Calculated properties

According to DFT (LDA), ordered Si₀.₃Ge₀.₇ (I-4m2) has a hole mass (harmonic mean over directions) of 0.093 m_e. According to DFT (r2SCAN), WYbMg₂O₆ (R3) (remark: doubtful) has a hole mass (harmonic mean over directions) of 2.992 m_e. At the DFT (PBEsol) level, In₂MgSe₂Te₂ (C2) ((001) plane strained biaxially by -3.6%) shows a hole mass (harmonic mean over directions) of 0.179 m_e, an energy relative to the unstrained cell of 16.79 meV/atom and a mean in-plane stress, positive in tension of -2.415 GPa. At the DFT (LDA) level, Pb₅Mg₂S₅Se₂ (Cm) shows a hole mass (harmonic mean over directions) of 0.241 m_e. At the DFT (PBEsol) level, 15R-SiC (+1.6% strain along [1-100], no Poisson relaxation) shows a hole mass (harmonic mean over directions) of 0.581 m_e, an energy relative to the unstrained cell of 3.970 meV/atom and a uniaxial stress, positive in tension of 7.684 GPa. Measurements on unstrained SiC (phase not stated) find a hole mass of 1 m_e. At the DFT (r2SCAN) level, ordered Mg₀.₆Hg₀.₄Se (I-4m2) ((001) plane strained biaxially by -0.75%) shows a hole mass (harmonic mean over directions) of 0.397 m_e, an energy relative to the unstrained cell of 0.420 meV/atom and a mean in-plane stress, positive in tension of -0.314 GPa. At the DFT (r2SCAN) level, SnCaO₃ (R-3) (shear strain of +1.5% between the [0001] and [1-100] directions) (remark: doubtful) shows a hole mass (harmonic mean over directions) of 2.225 m_e. At the DFT (r2SCAN) level, ordered Sr₀.₈Ca₀.₂S (I4/mmm) shows a hole mass (harmonic mean over directions) of 0.562 m_e, a shear modulus (Hill average) of 36.23 GPa, a Young's modulus (Hill average) of 88.74 GPa, an elastic constant C11 of 99.25 GPa and an elastic constant C12 of 42.13 GPa. At the DFT (PBEsol) level, wurtzite-stannite ZnCu₂SiS₄ (under uniaxial strain of +4.5% in the [010] direction) shows a hole mass (harmonic mean over directions) of 0.726 m_e, an energy relative to the unstrained cell of 10.43 meV/atom and a uniaxial stress, positive in tension of 4.306 GPa. At the MVS level, AlCdPTe (R3m) shows a hole mass (harmonic mean over directions) of 0.375 m_e. At the DFT (r2SCAN) level, TaNaAgLiTe₄ (P222) (remark: doubtful) shows a hole mass (harmonic mean over directions) of 0.895 m_e. At the mBJ level, PtHfSr₂O₆ (Fm-3m) (remark: doubtful) shows a hole mass (harmonic mean over directions) of 1.954 m_e. According to DFT (PBEsol), ordered RbTe₀.₅Se₀.₅S₂ (P1) (under uniaxial strain of +1.2% in the [001] direction) has a hole mass (harmonic mean over directions) of 1.299 m_e, an energy relative to the unstrained cell of 0.159 meV/atom and a uniaxial stress, positive in tension of 0.141 GPa. At the BEEF-vdW level, Al₃B₂As₄Sb (Cm) shows a hole mass (harmonic mean over directions) of 0.224 m_e. At the DFT (PBEsol) level, Au₂SrSe₂ (C2/c) shows a hole mass (harmonic mean over directions) of 0.765 m_e, a shear modulus (Hill average) of 10.78 GPa, a Young's modulus (Hill average) of 29.87 GPa, a Poisson's ratio (Hill average) of 0.385 and a longitudinal speed of sound in a polycrystal of 2.588 km/s. According to DFT (r2SCAN), CaH2Te2 (P-3m1) has a hole mass (harmonic mean over directions) of 0.589 m_e.